Relaxed structures from a DFT study of these cases:
- an As dangling bond (backed by two Ga and one In) with added H near the interface of Al2O3 on In0.5Ga0.5As(110)
- an As dangling bond (backed by two Ga and one In) near the interface of Al2O3 on In0.5Ga0.5As(110)

They can include metastable forms and reference structures, such as a clean host or a free molecule. Learned potentials proposed many of the starting structures, and made any amorphous part.

A periodic cell (Al60As54Ga30H4In24O90), relaxed in r2SCAN:
262
Lattice="11.849 0 0 0 12.4576 0 0.4713 -0.3127 30.4117" pbc="T T T"
As 1.627 4.108 0.15
As 1.606 8.215 0.193
As 7.354 8.27 0.171
As 1.608 12.406 0.325
As 7.818 4.159 0.44
Ga 3.07 6.171 0.488
Ga 9.071 1.915 0.642
Ga 8.897 6.471 0.662
Ga 8.928 10.047 0.714
Ga 2.708 10.275 0.844
As 7.719 12.292 0.795
Ga 2.726 2.068 0.867
H 8.519 12.305 2.081
In 0.198 4.109 2.361
In 0.256 8.203 2.443
In 6.099 4.144 2.491
In 6.043 8.189 2.456
In 0.145 12.335 2.51
As 10.464 2.01 2.647
As 4.432 2.096 2.621
As 4.414 6.142 2.581
As 10.419 6.185 2.571
As 4.386 10.231 2.63
As 10.421 10.221 2.648
In 5.822 12.377 2.686
As 1.664 4.082 4.584
As 7.634 4.064 4.627
Ga 9.005 6.148 4.642
As 1.717 8.183 4.629
As 7.601 8.2 4.591
As 1.703 12.361 4.642
Ga 3.037 2.018 4.694
Ga 8.973 1.977 4.664
Ga 3.101 6.116 4.658
Ga 3.046 10.27 4.717
Ga 8.963 10.273 4.657
As 7.572 12.36 4.67
As 10.326 1.959 6.747
In 6.032 4.038 6.72
In 11.923 4.041 6.674
As 4.424 6.103 6.735
As 10.328 6.117 6.734
In 6.019 8.181 6.694
In 11.926 8.192 6.672
As 10.331 10.276 6.711
In 11.937 12.351 6.709
As 4.405 1.978 6.762
As 4.426 10.266 6.763
In 6.006 12.359 6.775
Ga 8.976 1.946 8.844
Ga 3.011 1.965 8.821
As 1.639 4.03 8.789
As 7.613 4.02 8.824
Ga 3.022 6.097 8.769
Ga 8.97 6.108 8.821
As 1.66 8.178 8.764
As 7.607 8.182 8.787
Ga 3.029 10.253 8.81
Ga 8.965 10.266 8.774
As 1.664 12.334 8.808
As 7.598 12.339 8.848
As 4.409 6.08 10.81
In 11.907 8.18 10.842
As 10.302 10.256 10.838
As 4.365 1.934 10.906
In 5.987 3.988 10.887
In 11.917 4 10.904
As 10.317 6.083 10.911
In 5.996 8.16 10.861
As 4.401 10.234 10.869
In 5.971 12.332 10.913
In 11.923 12.323 10.898
As 10.303 1.934 10.953
Ga 3.021 6.103 12.831
Ga 8.863 10.275 12.85
As 1.654 8.161 12.912
As 7.494 -0.13 13.033
Ga 3.027 1.902 13.005
As 1.701 4.004 12.966
As 7.572 3.984 13.018
Ga 8.911 6.079 12.968
As 7.56 8.151 12.961
Ga 3.088 10.217 12.964
As 1.685 12.271 12.98
Ga 8.94 1.877 13.061
In 5.69 4.032 14.813
As 10.228 10.197 14.837
As 4.287 6.19 14.947
In 11.733 8.104 14.861
As 10.248 5.951 15.029
As 4.458 10.244 15.046
In 11.818 12.255 14.966
As 10.382 1.94 15.096
In 11.981 3.981 15.065
In 6.025 8.152 15.101
As 4.383 1.855 15.16
In 6.177 -0.145 15.358
Ga 2.524 6.354 16.679
Ga 2.733 9.964 16.784
H 6.791 3.317 16.884
Ga 8.917 10.203 16.917
As 1.66 12.252 16.979
Ga 2.791 2.003 17.062
Ga 8.918 5.829 17.135
As 1.049 8.215 17.102
As 7.584 7.966 17.215
As 1.488 4.192 17.302
As 7.792 -0.12 17.412
Ga 9.579 1.752 17.477
As 7.916 3.663 17.868
O 3.545 6.686 18.25
H 3.482 9.54 18.197
O 10.364 10.051 18.268
O 10.944 2.873 18.495
O 3.41 1.512 18.908
O 10.006 5.562 18.893
O 10.461 0.563 19.017
O 4.967 4.137 19.012
Al 11.406 4.497 19.155
Al 11.009 11.413 19.186
Al 2.143 0.183 19.323
Al 3.846 5.391 19.393
Al 3.88 8.013 19.384
Al 7.081 8.493 19.633
O 5.267 9.127 19.567
Al 9.786 9.169 19.718
O 8.092 9.927 19.668
O 0.806 11.238 19.768
O 8.828 7.726 19.87
Al 11.218 1.884 19.991
Al 4.073 2.783 19.983
Al 6.406 4.05 20.076
O 6.308 11.626 20.081
O 2.814 4.175 20.213
O 3.253 11.305 20.206
O 1.14 1.399 20.29
O 5.912 2.351 20.342
Al 9.031 6.098 20.28
O 2.304 8.406 20.294
O 0.704 5.732 20.384
O 4.576 6.665 20.404
Al 4.917 10.66 20.376
O 7.374 5.498 20.534
Al 1.922 10.14 20.52
Al 6.341 0.753 20.736
O 11.329 8.605 20.654
O 10.107 10.811 20.749
Al 8.114 11.257 20.749
O 10.984 3.648 20.785
Al 0.82 7.439 20.863
O 8.076 0.596 21.09
O 6.748 7.996 21.387
Al 1.684 4.661 21.477
Al 5.957 6.349 21.513
O 10.703 1.217 21.682
O 3.579 2.2 21.661
O 5.428 4.542 21.74
Al 1.9 1.836 21.809
O 9.863 5.987 21.89
Al 11.224 10.01 21.957
O 5.288 0.465 22.072
O 1.237 10.014 22.146
O 5.015 10.233 22.13
Al 9.046 1.453 22.227
Al 10.236 4.256 22.267
O 7.79 10.536 22.385
O 1.18 3.252 22.528
Al 6.501 9.285 22.543
O 8.789 3.184 22.618
O 2.655 5.495 22.68
O 0.61 7.119 22.686
O 1.457 0.544 22.963
Al 4.865 2.03 22.967
Al 10.675 7.205 23.005
Al 11.51 0.465 23.058
O 5.23 6.615 23.109
Al 4.37 5.048 23.21
O 10.462 8.933 23.163
Al 4.801 11.664 23.246
O 11.076 11.287 23.295
O 8.972 0.481 23.71
O 11.169 4.436 23.736
Al 2.006 9.707 23.706
O 2.938 8.23 23.807
O 6.492 2.018 23.884
Al 2.014 6.664 23.901
Al 7.992 11.426 23.94
O 4.324 3.475 24.01
O 4.134 0.793 24.148
Al 7.642 3.35 24.104
O 3.234 10.956 24.133
O 6.184 8.753 24.169
O 6.295 11.737 24.201
Al 0.506 3.042 24.305
O 11.219 1.605 24.366
Al 4.575 7.663 24.365
Al 2.394 0.605 24.485
O 6.982 4.807 24.643
O 10.176 6.775 24.633
Al 10.752 10.078 24.587
O 3.629 6.075 24.881
O 0.735 9.72 24.904
O 8.897 10.314 24.949
O 2.106 2.284 24.952
Al 9.545 1.322 25.229
Al 6.054 0.737 25.259
Al 11.277 5.386 25.271
O 8.861 2.962 25.351
O 0.951 6.443 25.385
Al 3.738 2.852 25.551
O 12.128 3.884 25.868
Al 6.586 8.547 25.89
O 2.094 -0.151 26.043
O 7.758 0.523 25.962
Al 3.352 11.062 25.969
O 7.564 7.056 26.076
O 4.853 8.208 26.1
Al 9.313 7.079 26.162
O 5.044 1.85 26.331
Al 6.89 5.356 26.276
O 4.953 11.502 26.316
O 10.806 10.353 26.364
Al 3.818 5.662 26.608
O 3.03 4.037 26.724
O 10.237 5.692 26.767
O 2.551 9.747 26.821
Al 0.685 9.981 26.761
Al 9.016 10.139 26.778
O 10.13 1.458 26.881
O 7.168 9.86 26.914
O 5.406 5.477 27.059
Al 1.222 6.86 27.136
Al 9.021 3.093 27.154
Al 1.365 3.711 27.257
O 9.484 8.414 27.296
O 2.939 7.003 27.427
O 7.766 4.351 27.48
Al 3.78 8.6 27.492
O 12.183 8.315 27.584
Al 7.95 0.381 27.726
Al 5.787 10.77 27.689
Al 1.79 0.363 27.806
O 0.977 2.014 27.818
O 0.783 5.316 27.954
O 0.527 11.5 27.954
O 9.109 11.507 27.975
Al 4.984 1.252 28.079
O 6.311 -0.083 28.296
O 3.415 0.598 28.277
Al 11.119 1.897 28.251
O 8.075 2.031 28.271
O 10.435 3.547 28.324
Al 10.896 5.248 28.355
O 4.777 9.603 28.474
Al 10.701 8.287 28.628
Al 6.976 3.361 28.841
Al 10.755 11.516 28.788
O 5.454 2.616 29.015
O 10.535 6.638 29.363
O 10.719 0.746 29.51
O 10.605 9.847 29.499
H 4.613 5.866 29.755

A periodic cell (Al60As54Ga30H4In24O90, charge +1, net moment 1 μB), relaxed in r2SCAN:
262
Lattice="11.849 0 0 0 12.4576 0 0.4713 -0.3127 30.4117" pbc="T T T"
As 1.588 4.097 0.142
As 1.566 8.205 0.185
As 7.329 8.27 0.155
As 1.566 12.394 0.324
As 7.81 4.17 0.435
Ga 3.031 6.158 0.483
Ga 9.053 1.928 0.634
Ga 8.876 6.483 0.665
Ga 8.895 10.058 0.704
Ga 2.668 10.263 0.844
As 7.694 12.302 0.774
Ga 2.679 2.054 0.869
H 8.483 12.314 2.068
In 0.155 4.092 2.354
In 0.218 8.188 2.439
In 6.006 8.165 2.438
In 6.06 4.122 2.468
In 0.093 12.312 2.506
As 10.426 1.993 2.648
As 4.393 2.071 2.608
As 4.375 6.118 2.572
As 10.385 6.171 2.574
As 4.346 10.205 2.623
As 10.376 10.199 2.645
In 5.783 12.351 2.66
As 1.621 4.041 4.573
As 7.585 4.022 4.611
Ga 8.955 6.105 4.635
As 1.676 8.142 4.622
As 7.549 8.156 4.585
Ga 8.911 10.227 4.649
As 1.657 12.317 4.631
Ga 8.922 1.935 4.654
Ga 2.989 1.975 4.679
Ga 3.057 6.074 4.652
Ga 3.001 10.228 4.709
As 7.525 12.316 4.651
As 4.351 1.916 6.747
As 10.276 1.896 6.736
In 5.979 3.976 6.701
In 11.87 3.981 6.656
As 4.37 6.039 6.736
As 10.276 6.056 6.728
In 5.964 8.116 6.688
In 11.874 8.128 6.657
As 10.277 10.21 6.705
In 5.95 12.297 6.747
In 11.882 12.285 6.693
As 4.375 10.203 6.757
Ga 2.952 1.88 8.798
Ga 8.91 1.867 8.819
As 1.584 3.947 8.777
As 7.548 3.939 8.811
Ga 2.966 6.015 8.77
Ga 8.907 6.02 8.804
As 1.602 8.093 8.757
As 7.543 8.093 8.791
Ga 2.971 10.165 8.796
Ga 8.897 10.179 8.757
As 1.606 12.246 8.797
As 7.54 12.256 8.821
As 4.339 5.973 10.83
In 11.837 8.076 10.819
As 10.231 10.145 10.826
As 4.316 1.84 10.874
As 10.24 1.828 10.93
In 5.934 3.895 10.886
In 11.842 3.901 10.871
As 10.251 5.984 10.902
In 5.941 8.045 10.874
As 4.342 10.12 10.86
In 5.9 12.225 10.868
In 11.852 12.213 10.876
Ga 2.94 5.983 12.846
Ga 8.797 10.125 12.835
As 1.628 3.873 12.946
Ga 8.831 5.913 12.944
As 1.579 8.043 12.896
Ga 3.019 10.083 12.94
As 1.654 12.164 12.94
Ga 2.995 1.798 12.965
Ga 8.83 1.786 12.99
As 7.458 3.866 13.032
As 7.481 7.999 13.007
As 7.448 12.188 12.974
As 10.215 10.09 14.804
In 11.692 7.973 14.855
In 11.822 12.143 14.923
As 4.436 1.821 15.036
In 11.861 3.815 14.998
As 10.196 5.829 15.034
As 4.152 5.958 14.981
As 4.369 10.076 15.035
As 10.279 1.764 15.064
In 5.92 3.988 15.22
In 5.912 7.955 15.15
In 6.051 12.179 15.212
Ga 2.459 6.346 16.72
Ga 2.658 9.829 16.787
Ga 8.927 10.122 16.863
Ga 2.974 1.681 16.964
As 1.626 12.103 17.024
H 6.999 3.308 17.135
As 1.551 3.778 17.176
Ga 8.948 5.739 17.177
As 7.579 7.871 17.248
As 0.913 8.114 17.169
Ga 9.226 1.409 17.275
As 7.565 12.097 17.369
As 8.167 3.527 18.135
O 3.527 6.671 18.25
H 3.47 9.421 18.173
O 10.386 10.239 18.244
O 12.133 3.474 18.612
O 10.631 0.882 18.863
O 3.514 1.471 18.897
O 5.097 4.165 19.047
O 10.087 5.716 18.962
Al 11.041 11.627 19.149
Al 2.217 0.194 19.341
Al 3.901 8.052 19.348
Al 3.967 5.421 19.382
Al 11.478 4.843 19.488
O 5.295 9.175 19.545
Al 7.123 8.568 19.633
O 8.124 10.017 19.631
Al 9.842 9.306 19.684
O 0.801 11.341 19.835
O 8.897 7.857 19.91
Al 11.433 2.07 19.963
Al 4.139 2.797 19.952
O 6.33 11.663 20.124
Al 6.473 4.081 20.213
O 2.882 4.228 20.151
O 3.276 11.312 20.186
O 1.258 1.443 20.3
Al 9.037 6.228 20.309
O 2.342 8.46 20.299
O 5.942 2.385 20.418
O 4.631 6.723 20.378
Al 4.943 10.682 20.391
O 7.405 5.596 20.535
O 0.793 5.814 20.465
Al 1.921 10.19 20.523
O 11.392 8.721 20.63
O 10.834 3.69 20.721
O 10.131 10.953 20.715
Al 6.357 0.781 20.794
Al 8.136 11.302 20.767
Al 0.877 7.561 20.928
O 8.109 0.645 21.069
O 6.788 8.079 21.388
Al 1.853 4.703 21.497
Al 5.99 6.442 21.517
O 10.781 1.298 21.626
O 3.621 2.301 21.661
Al 1.965 1.885 21.835
O 5.513 4.623 21.786
O 9.913 6.051 21.891
Al 11.251 10.108 21.938
O 5.245 0.488 22.075
O 5.029 10.258 22.142
Al 9.107 1.513 22.175
O 1.27 10.051 22.156
Al 10.202 4.308 22.291
O 7.826 10.596 22.395
O 1.188 3.322 22.463
O 8.78 3.23 22.612
Al 6.537 9.35 22.566
O 2.748 5.557 22.704
O 0.653 7.188 22.713
Al 11.543 0.532 23.031
O 1.493 0.596 22.964
Al 4.879 2.065 22.986
Al 10.715 7.279 23.025
O 5.269 6.709 23.11
O 10.489 9.005 23.132
Al 4.476 5.116 23.289
O 11.11 11.357 23.282
Al 4.799 11.688 23.258
O 9.01 0.549 23.669
O 11.187 4.484 23.726
Al 2.03 9.749 23.722
O 2.971 8.278 23.831
O 6.496 2.034 23.879
Al 2.07 6.709 23.93
O 4.348 3.516 24.02
Al 8.014 11.507 23.957
Al 7.623 3.374 24.109
O 3.251 10.999 24.149
O 4.143 0.835 24.166
O 6.221 8.816 24.189
O 6.305 11.772 24.183
O 11.24 1.672 24.333
Al 0.523 3.1 24.303
Al 4.616 7.737 24.382
Al 2.405 0.654 24.503
O 6.926 4.827 24.639
O 10.211 6.834 24.637
Al 10.774 10.139 24.577
O 2.122 2.346 24.92
O 3.699 6.12 24.899
O 0.75 9.766 24.901
O 8.924 10.377 24.939
Al 9.565 1.379 25.203
Al 6.035 0.74 25.279
O 8.867 3.014 25.333
Al 11.308 5.437 25.275
O 0.991 6.481 25.391
Al 3.755 2.898 25.56
O 7.779 0.538 25.926
O 12.152 3.932 25.865
Al 6.619 8.591 25.907
Al 3.375 11.121 25.99
O 2.113 -0.094 26.059
O 7.588 7.09 26.059
O 4.885 8.264 26.114
Al 9.337 7.123 26.169
O 5.054 1.893 26.338
Al 6.9 5.398 26.277
O 4.986 11.57 26.303
O 10.826 10.395 26.353
Al 3.846 5.704 26.637
O 3.043 4.083 26.727
O 10.261 5.733 26.761
O 2.57 9.796 26.821
Al 0.698 10.024 26.764
Al 9.044 10.189 26.773
O 10.148 1.511 26.854
O 7.196 9.913 26.916
Al 9.042 3.143 27.139
O 5.434 5.527 27.09
Al 1.244 6.906 27.153
Al 1.378 3.753 27.274
O 9.5 8.461 27.294
O 2.962 7.054 27.43
O 7.793 4.403 27.466
Al 3.8 8.653 27.498
O 12.195 8.358 27.581
Al 7.976 0.425 27.701
Al 5.815 10.824 27.688
Al 1.804 0.396 27.838
O 0.99 2.047 27.809
O 0.797 5.36 27.957
O 0.534 11.535 27.954
O 9.134 11.555 27.963
Al 4.999 1.3 28.09
Al 11.129 1.934 28.242
O 8.084 2.078 28.233
O 6.338 -0.028 28.282
O 3.437 0.623 28.29
O 10.451 3.587 28.311
Al 10.909 5.289 28.359
O 4.792 9.67 28.467
Al 10.714 8.325 28.635
Al 6.992 3.407 28.825
Al 10.767 11.552 28.802
O 5.467 2.673 29.004
O 10.536 6.676 29.358
O 10.718 0.787 29.501
O 10.602 9.882 29.502
H 4.566 5.856 29.743

A periodic cell (Al60As54Ga30H4In24O90, charge +2), relaxed in r2SCAN:
262
Lattice="11.849 0 0 0 12.4576 0 0.4713 -0.3127 30.4117" pbc="T T T"
As 1.618 4.122 0.141
As 1.609 8.225 0.186
As 7.335 8.282 0.162
As 1.6 12.418 0.317
As 7.809 4.17 0.429
Ga 3.066 6.171 0.483
Ga 9.062 1.926 0.632
Ga 8.881 6.483 0.648
Ga 8.912 10.055 0.708
Ga 2.709 10.289 0.825
As 7.713 12.304 0.793
Ga 2.718 2.081 0.854
H 8.518 12.319 2.076
In 0.19 4.122 2.348
In 0.253 8.214 2.426
In 6.039 8.197 2.445
In 6.096 4.152 2.472
In 0.139 12.341 2.495
As 10.46 2.022 2.639
As 4.428 2.107 2.61
As 4.407 6.154 2.578
As 10.412 6.202 2.557
As 4.383 10.244 2.621
As 10.412 10.232 2.642
In 5.821 12.388 2.673
Ga 8.975 1.98 4.65
As 1.664 4.088 4.568
As 7.633 4.073 4.609
Ga 9.008 6.149 4.622
As 1.717 8.192 4.614
As 7.6 8.207 4.58
As 1.702 12.367 4.626
Ga 3.038 2.019 4.678
Ga 3.1 6.117 4.652
Ga 3.048 10.273 4.702
Ga 8.965 10.274 4.652
As 7.573 12.366 4.661
As 4.41 1.982 6.746
As 10.335 1.964 6.733
In 6.04 4.038 6.698
In 11.933 4.042 6.659
As 4.428 6.109 6.729
As 10.335 6.124 6.714
In 6.03 8.179 6.681
In 11.937 8.192 6.657
As 4.434 10.27 6.748
As 10.336 10.28 6.709
In 11.947 12.347 6.693
In 6.013 12.36 6.762
As 1.675 8.169 8.747
Ga 3.028 1.949 8.807
Ga 8.988 1.936 8.826
As 1.654 4.019 8.772
As 7.617 4.014 8.802
Ga 3.04 6.08 8.77
Ga 8.986 6.086 8.795
As 7.62 8.169 8.774
Ga 3.049 10.234 8.796
Ga 8.982 10.246 8.774
As 1.68 12.322 8.787
As 7.618 12.329 8.829
As 4.423 6.066 10.816
In 11.941 8.146 10.831
As 4.436 10.223 10.846
As 10.331 10.233 10.836
As 4.387 1.933 10.886
As 10.335 1.914 10.926
In 6.016 3.975 10.881
In 11.94 3.985 10.886
As 10.336 6.068 10.881
In 6.023 8.133 10.852
In 5.992 12.326 10.892
In 11.953 12.296 10.882
Ga 8.881 10.221 12.841
Ga 3.096 6.026 12.88
Ga 8.935 6.014 12.932
As 1.725 8.119 12.875
Ga 3.124 10.176 12.933
As 1.75 12.253 12.936
Ga 3.086 1.895 13.003
Ga 8.946 1.884 13.012
As 1.717 3.966 12.954
As 7.558 3.961 13.009
As 7.584 8.105 12.952
As 7.534 12.303 13.002
In 11.819 8.1 14.815
As 10.268 10.188 14.818
In 11.909 12.196 14.926
As 10.46 1.872 15.026
As 4.376 6.04 14.98
As 10.325 5.98 14.966
As 4.462 10.168 15.027
As 4.43 1.907 15.137
In 12.015 3.977 15.073
In 6.024 8.07 15.07
In 6.021 3.962 15.162
In 6.076 12.283 15.254
Ga 2.584 6.314 16.662
Ga 2.747 9.924 16.783
Ga 8.97 10.073 16.906
Ga 2.824 1.958 17.029
As 7.946 3.709 17.041
As 1.688 12.215 16.974
As 7.919 -0.166 17.149
Ga 9.03 5.921 17.073
As 1.079 8.167 17.081
As 7.586 7.957 17.203
As 1.508 4.156 17.318
Ga 9.709 1.743 17.421
H 3.509 9.509 18.192
H 7.182 3.809 18.343
O 3.57 6.68 18.252
O 10.381 10.018 18.27
O 10.871 2.878 18.494
O 3.425 1.491 18.899
O 9.986 5.565 18.866
O 10.483 0.549 18.973
O 5.004 4.142 19.115
Al 11.386 4.504 19.161
Al 11.025 11.393 19.175
Al 2.147 0.171 19.324
Al 3.846 5.399 19.407
Al 3.884 8.024 19.38
Al 7.086 8.509 19.64
O 5.287 9.133 19.562
Al 9.79 9.158 19.731
O 8.098 9.947 19.657
O 0.817 11.235 19.766
O 8.809 7.724 19.873
Al 11.202 1.877 19.995
Al 4.039 2.765 19.975
O 6.317 11.68 19.999
O 2.812 4.18 20.215
O 3.26 11.3 20.191
O 1.135 1.406 20.273
Al 9.014 6.088 20.264
O 2.302 8.404 20.29
O 5.957 2.369 20.411
Al 6.261 4.09 20.38
O 0.696 5.726 20.385
O 4.575 6.675 20.419
Al 4.94 10.687 20.35
O 7.365 5.456 20.508
Al 1.932 10.138 20.531
O 11.323 8.603 20.653
O 10.113 10.815 20.74
Al 6.345 0.751 20.78
O 10.954 3.644 20.773
Al 8.151 11.258 20.766
Al 0.814 7.437 20.867
O 8.085 0.594 21.087
O 6.761 8.013 21.404
Al 1.689 4.671 21.493
Al 5.923 6.423 21.567
O 10.689 1.214 21.672
O 3.571 2.205 21.656
Al 1.885 1.841 21.807
O 5.425 4.605 21.867
O 9.844 5.986 21.874
Al 11.224 10.011 21.966
O 5.251 0.45 22.067
O 1.233 10.015 22.149
O 5.025 10.245 22.101
Al 9.036 1.464 22.239
Al 10.217 4.259 22.266
O 7.788 10.555 22.387
O 1.165 3.259 22.52
O 8.758 3.193 22.614
Al 6.497 9.309 22.562
O 2.648 5.505 22.704
O 0.591 7.118 22.683
O 1.442 0.55 22.96
Al 4.833 2.018 22.995
Al 10.654 7.206 23.002
Al 11.494 0.469 23.061
O 5.196 6.677 23.144
O 10.446 8.936 23.159
Al 4.773 11.651 23.247
Al 4.35 5.096 23.333
O 11.062 11.29 23.292
O 8.961 0.489 23.712
O 11.154 4.445 23.731
Al 1.985 9.714 23.722
O 2.906 8.232 23.831
O 6.463 2.007 23.88
Al 1.982 6.674 23.91
O 4.292 3.472 24.029
Al 7.974 11.443 23.962
Al 7.6 3.348 24.119
O 3.235 10.935 24.138
O 4.103 0.781 24.151
O 6.159 8.795 24.188
O 6.272 11.733 24.19
Al 0.487 3.055 24.309
O 11.199 1.618 24.358
Al 4.545 7.712 24.401
Al 2.364 0.625 24.493
O 6.911 4.8 24.65
O 10.15 6.776 24.626
Al 10.73 10.082 24.592
O 3.628 6.077 24.907
O 0.709 9.728 24.909
O 2.082 2.298 24.959
O 8.876 10.313 24.951
Al 9.526 1.333 25.232
Al 6.009 0.704 25.286
O 8.832 2.97 25.349
Al 11.253 5.395 25.273
O 0.928 6.453 25.388
Al 3.714 2.861 25.577
O 12.105 3.895 25.87
Al 6.571 8.565 25.906
O 2.075 -0.146 26.04
O 7.734 0.508 25.957
Al 3.345 11.077 25.975
O 7.54 7.065 26.066
O 4.835 8.237 26.124
Al 9.29 7.089 26.159
O 5.021 1.856 26.339
Al 6.861 5.369 26.284
O 4.949 11.536 26.313
O 10.785 10.371 26.367
Al 3.8 5.671 26.644
O 3.008 4.049 26.742
O 10.214 5.704 26.766
O 2.534 9.766 26.825
Al 0.665 9.999 26.767
Al 8.997 10.153 26.785
O 10.107 1.471 26.881
O 7.149 9.878 26.93
O 5.39 5.497 27.09
Al 1.2 6.875 27.141
Al 9 3.108 27.154
Al 1.339 3.725 27.265
O 9.462 8.425 27.292
O 2.916 7.021 27.435
O 7.747 4.367 27.477
Al 3.753 8.622 27.514
O 12.163 8.331 27.588
Al 7.931 0.392 27.726
Al 5.77 10.791 27.701
Al 1.77 0.374 27.808
O 0.957 2.025 27.819
O 0.759 5.33 27.957
O 0.507 11.515 27.958
O 9.091 11.521 27.981
Al 4.964 1.267 28.091
Al 11.099 1.909 28.249
O 6.293 -0.063 28.306
O 3.396 0.606 28.276
O 8.047 2.046 28.263
O 10.414 3.559 28.324
Al 10.872 5.261 28.355
O 4.746 9.639 28.488
Al 10.679 8.3 28.625
Al 6.952 3.377 28.837
Al 10.735 11.529 28.791
O 5.429 2.635 29.025
O 10.514 6.651 29.363
O 10.7 0.761 29.514
O 10.586 9.858 29.501
H 4.612 5.877 29.754
